Computed values

r2SCAN on HSE06 geometries run on diamond cubic Si, point defect Cd_Si, charge +1, spin 3/2, about Td symmetry, nucleus: Cd with 4 Si at 2.58 Å, part of the defect and with the most spin finished: Voronoi atomic spin population ρ = 0.314 electrons